First-principles data

Crystal & Space group & Case & Functional & Remark & ²⁹Si isotropic hyperfine coupling constant [MHz] & Anisotropic ²⁹Si hyperfine constant b (A∥ = a + 2b) [MHz] \\
\hline
diamond cubic Si & Fd-3m & Re on Si's site, charge 0, spin 1/2, about D2d symmetry, nucleus: Si with 4 Si at 2.35 to 2.36 Å, 4.52 Å from the atom with the most spin, mean of 4 alike & HSE06 hybrid DFT & a mean over unlike nuclei or directions; the isotropic part lacks core polarization & 1.02 & -0.15 \\